Simulation summary

compound & space group & theory & on-site magnetic moment m_Ti [μ_B] & on-site magnetic moment m_Cr [μ_B] \\
\hline
Ti$_2$CrSi$_2$ & P4/mbm & r2SCAN meta-GGA & -0.43 & 1.71 \\